Computed values

| formula | symmetry | case | functional | remark | result | measured |
|---|---|---|---|---|---|---|
| MnFe2 | Cmcm | - | DFT-LDA | doubtful: it includes the strain energy of another functional's geometry | formation energy -0.17 eV/atom | - |
| L12 PtNi₃ | Pm3̄m, No. 221 | - | r2SCAN meta-GGA | - | formation energy -0.09 eV/atom | - |
| PtSi | Cmcm, No. 63 | - | r2SCAN meta-GGA | - | unit cell dimension a 3.223 angstrom; unit cell dimension b 8.592 angstrom; lattice constant c 4.638 angstrom; mass density 11.54 g/cm³; average nearest-neighbor distance ⟨dNN⟩ 2.389 angstrom | PtSi (MnP type, Pnma): density = 12.394 g/cm³ (X-ray density) |
| La2Ni2GeP | P-6m2 | - | MACE-MPA-0 (machine-learned potential) | - | bulk modulus K 85 GPa | - |
| Cu₂HgSiSeS₃ | Cm, No. 8 | - | HSE06 hybrid DFT | - | formation energy -0.50 eV/atom | - |
| V₂O | P3̄m1, No. 164 | - | MS-B86bl | - | N(E) within ~0.2 eV of EF 0.650 states/eV per atom; average Fermi velocity 2.602 10⁵ m/s | - |
| PtNiGe₂Si₂ | R3̄m, No. 166 | -1.2% [0001] uniaxial strain | DFT (PBEsol) | - | N(E) within ~0.2 eV of EF 0.334 states/eV per atom; E_strained − E_unstrained 0.813 meV atom⁻¹; uniaxial stress σ (positive in tension) -1.492 GPa | - |
| Ba4Hf3TiO12 | Amm2 | - | DFT (PBEsol) | - | ε(0) 42.5 | - |